RPBE gives the Mo (bcc)/Rh (fcc) heterojunction with (110)/(111) interface planes (layers listed bottom to top, 5:6 commensurate supercell, up to 2.2% strain, close-packed directions misaligned by 19° between successive crystals) (remark: the same calculation in r2SCAN missed its lab check; an idealized interface) a work of adhesion (between the lower Mo and the upper Rh) of 4.05 J/m².

r²SCAN gives an As interstitial (Asᵢ) in zincblende gallium arsenide [F4̄3m] (defect charge of -1) (remark: such values missed their lab check, which had only other elements; one k-point can split like atoms by about 0.3 eV) an initial-state Ga 2p binding-energy shift from the perfect crystal (mean over 2 atoms 2.5 Å from the defect's centre) of -0.62 eV, an initial-state Ga 2p binding-energy shift from the perfect crystal (mean over 2 atoms 2.9 Å from the defect's centre) of -0.69 eV, an initial-state Ga 2p binding-energy shift from the perfect crystal (mean over 2 atoms 4.5 Å from the defect's centre) of -0.14 eV and an initial-state Ga 2p binding-energy shift from the perfect crystal (mean over 2 atoms 4.6 Å from the defect's centre) of -0.16 eV.